DFT results

## borophosphosilicate glass with three B and two P to 14 Si (modelled as Si28B6P4O75), reaction B-O + HF → B-F + H-O of one molecule with one B-O bond, at one 1.37 Å bond picked for a low transition state, with the attacked B bonded to 3 O, and the leaving O to 1 B and 1 Si at an angle of 127° to the bond, with the molecule beside it, before it reacts
r2SCAN+rVV10 results
remark: the glass is a bond-switching model
Bader effective charge of the B being attacked: 2.43 e
net atomic charge of the leaving O from Bader analysis: -1.62 e
Bader charge on the F atom of the molecule: -0.78 e
QTAIM charge of the transferred H atom: 0.75 e

## amorphous sp²-bonded BN, reaction B-N + NH3 → B-NH2 + H-N of one molecule with one B-N bond, at one 1.46 Å bond picked as typical, with the attacked B bonded to 3 N, and the leaving N to 3 B at angles of 106° and 128° to the bond, before the molecule comes
r2SCAN+rVV10 results
remark: the glass is a bond-switching model
Bader effective charge of the B being attacked: 2.27 e
net atomic charge of the leaving N from Bader analysis: -2.29 e

## amorphous SiBCN (hydrogen content 8 at.%, cell composition Si₂₈B₂₄N₅₄C₈H₁₀), reaction B-N + H2O → B-OH + H-N of one molecule with one B-N bond, at one 1.46 Å bond picked for a low transition state, with the attacked B bonded to 2 N and 1 C, and the leaving N to 1 B and 2 Si at angles of 109° and 114° to the bond, at the transition state
r2SCAN+rVV10 results
remark: the glass is a bond-switching model; the attacked bond doesn't fully break
Bader effective charge of the B being attacked: 2.16 e
net atomic charge of the leaving N from Bader analysis: -2.21 e
Bader charge on the O atom of the molecule: -1.32 e
QTAIM charge of the transferred H atom: 0.58 e

## borosilicate glass with four B to 15 Si (modelled as Si30B8O72), reaction B-O + HF → B-F + H-O of one molecule with one B-O bond, at one 1.38 Å bond picked for a low product, with the attacked B bonded to 3 O, and the leaving O to 2 B at an angle of 130° to the bond, in the product
r2SCAN+rVV10 results
remark: the glass is a bond-switching model
Bader effective charge of the B being attacked: 2.46 e
net atomic charge of the leaving O from Bader analysis: -1.44 e
Bader charge on the F atom of the molecule: -0.85 e
QTAIM charge of the transferred H atom: 0.66 e